Simulation summary

crystal	system	method	remark	shortest bond length W-C [Å]	longest bond length W-C [Å]	shortest bond length W-Si (to the surface) [Å]	longest bond length W-Si (to the surface) [Å]	bond length W-Co (to the surface) [Å]	height above the adsorbate-free surface's top heavy atom [Å]
bare CoSi2(111), ending in a Si-Co-Si trilayer	W atom (in C5O5W; bonded to 5 C, and to 2 Si and Co of the surface) of reacted W(CO)6 (split into C5O5W (on Co and Si) and CO (on Co)), coverage 0.91 per nm²	r2SCAN+rVV10	other products may be lower	1.99	2.06	2.91	2.93	2.95	2.3